| Crystal | Symmetry | Case | Functional | Remark | Result |
|---|---|---|---|---|---|
| MoC | P-6m2 | dissolved Co, rich limits set by the pure elements or spontaneous vacancies, ignoring other compounds | RPBE on r2SCAN geometries | the same calculation in r2SCAN missed its lab check | Q (V_Mo mechanism, equilibrium, Mo-rich, from the most stable site) 8.07 eV; Mo-rich equilibrium activation enthalpy of diffusion via V_C, with its most stable site as the zero of energy 5.18 eV; C-rich equilibrium activation enthalpy of diffusion via V_Mo, with its most stable site as the zero of energy 7.70 eV; Q (V_C mechanism, equilibrium, C-rich, from the most stable site) 6.29 eV |
| orthorhombic dimolybdenum carbide | Pbcn, #60 | cobalt impurity atoms dissolved, rich conditions defined by equilibrium with the elemental solids or by vacancy formation energies falling to zero, other intermetallic or compound phases disregarded | PBEsol on r2SCAN geometries | the same calculation in r2SCAN missed its lab check; this route is in doubt | Q (V_Mo mechanism, equilibrium, Mo-rich, from the most stable site) 5.17 eV; C-rich equilibrium activation enthalpy of diffusion via V_Mo, with its most stable site as the zero of energy 4.87 eV |